Simulation summary

compound & system & theory & remark & result \\
\hline
hydroxylated monoclinic HfO2(001), with 7.6 bridging OH per nm² & band of the O-H stretch of weakly hydrogen-bonded OH bonded to two Hf (one mode per cell) at the reacting site before the step O-H* + O-HfCl3* → (O)2HfCl2* + HCl (earlier: HfCl4 binds at O-H and loses Cl as HCl; one surface proton had also moved), 1.1 nm² cell & rev-vdW-DF2 & - & mean length of the stretching bonds 0.976 Å \\
bare (10-10) facet of hexagonal wurtzite ZnO & adsorbed product of the step GaMe3 → GaMe2* + Me*, adsorption density 0.75 nm⁻² & r2SCAN on r2SCAN+rVV10 geometries & the product may have lower forms & shift of the vacuum level by the adsorbate (relative to the adsorbate-free surface) -0.09 eV \\